When P on Zn's site in MgZnSe2 in P-4m2 (an ordered alloy) is calculated with hybrid DFT (HSE06) (remark: a charge may not be stable), the lower limit of the stable charge states is -2 e. When a Mg interstitial defect (Mg$_{\mathrm{i}}$) in ordered AlSb$_{0.75}$As$_{0.25}$ in P$\bar{4}$3m (ordered phase of the alloy) is calculated with hybrid DFT (HSE06) (remark: a further charge may be stable; a lower state may be missing; the guest may have taken a host atom's site; this method missed its lab check), the lower limit of the stable charge states is 0.00 e.